First-principles data

MgNiP2O7 [C2]
functional: r2SCAN+U
mh* (∥ b): 8.4 m_0
hole effective mass at 4° from the a axis: 12 m_0
valence-band hole effective mass at an angle of 4° to the reciprocal axis c*: 18 m_0

K4Ti2(PO4)F9 [P2_1/c]
functional: r²SCAN
mh* (∥ b): 17 m_0
hole mass along the a-axis: 42 m_0

K2Na2Sm4Ta2O13 [C2/c]
functional: r²SCAN
mh* (∥ b): 1.3 m_0
mh* (∥ c): 13 m_0

Cs3AcU2Se6 [C2/m]
functional: r2SCAN+rVV10
mh* (∥ b): 5.1 m_0
hole mass along the a-axis: 5.3 m_0

TeO3 (tellurium trioxide) [P6_322]
functional: r²SCAN
hole effective mass mh* in the (001) plane: 3.9 m_0
mh* (∥ c): 3.8 m_0

Na2PuAlH8 [P2/m]
functional: r²SCAN
hole mass along the a-axis: 0.88 m_0
out-of-plane hole effective mass (⊥ ab): 23 m_0

RaTa6O16 [Amm2]
functional: r²SCAN
hole mass along the a-axis: 1.4 m_0
mh* (∥ c): 2.9 m_0
mh* (∥ b): 13 m_0

KAgUTe3 [Cmcm]
functional: r2SCAN+rVV10
mh* (∥ c): 1.2 m_0
hole mass along the a-axis: 13 m_0
mh* (∥ b): 38 m_0